## a single Bi adatom at a B step (with a triangular microfacet) of Hf(0001)
RPBE results
remark: the same calculation in r2SCAN+rVV10 missed its lab check on barriers
activation energy for adatom hopping on the upper terrace: 0.138 eV
Ehrlich–Schwöbel barrier via atomic exchange (saddle-point energy at the step minus that on the terrace): 0.177 eV